Simulation summary

Hf2N (dihafnium nitride) in No. 164, (10-10) face, 16.7 Å slab by rev-vdW-DF2 (remark: doubtful: it includes the strain energy of another functional's geometry) → specific surface energy 2.80 J/m²
YCuSi in No. 187, (11-20) face, 8.1 Å slab by r²SCAN+SOC (remark: doubtful: it includes the strain energy of another functional's geometry) → specific surface energy 1.67 J/m²
La2PtAs2 in No. 194, (10-10) face, 7.5 Å slab by DFT-HSE06 (remark: doubtful: it includes the strain energy of another functional's geometry) → specific surface energy 1.33 J/m²
CoPt2Ni2 in R3m, (11-20) surface, 9.2 Å film by EAM (force field) → specific surface energy 2.25 J/m²
Fe3GaAl in No. 166, (10-11) face, 16.7 Å slab by DFT-r2SCAN (remark: doubtful) → specific surface energy 1.79 J/m²
BaAg2Bi2 in No. 129, (100) face, 9.9 Å slab by DFT-PBEsol → specific surface energy 0.61 J/m²
W7Ni6 in No. 166, (10-11) face, 4.1 Å slab by vdW-DF3-opt1 (remark: doubtful: it includes the strain energy of another functional's geometry) → specific surface energy 3.31 J/m²
Zr4NiP in No. 124, (101) face, 8.1 Å slab by DFT (LDA) (remark: doubtful: it includes the strain energy of another functional's geometry) → specific surface energy 2.14 J/m²
Ca2PtAu in P21/m, (010) surface, 4.4 Å film by DFT-HSE06 (remark: doubtful: it includes the strain energy of another functional's geometry) → specific surface energy 0.83 J/m²
TbIr2Ge2 in No. 129, (100) face, 6.3 Å slab by PET-OMat-S (machine-learned potential) → specific surface energy 1.32 J/m²
Ti3Mo2 in R-3m, (0001) surface, 18.3 Å film by HSE12s (remark: doubtful: it includes the strain energy of another functional's geometry) → specific surface energy 2.63 J/m²
Sr2CuO2Br in No. 166, (11-20) face, 8.0 Å slab by DFT-r2SCAN → specific surface energy 0.69 J/m²
RhPt2Ga2 in No. 164, (10-10) face, 10.7 Å slab by DFT-r2SCAN → specific surface energy 1.98 J/m²
Ti2Cr2CN3 in No. 166, (11-20) face, 5.9 Å slab by DFT-HSE06 (remark: doubtful: it includes the strain energy of another functional's geometry) → specific surface energy 2.83 J/m²
BaNd2CoO5 in No. 71, (100) face, 3.7 Å slab by DFT-r2SCAN → specific surface energy 0.95 J/m²
Ti3Mo5 in No. 12, (010) face, 4.5 Å slab by EAM (force field) → specific surface energy 1.85 J/m²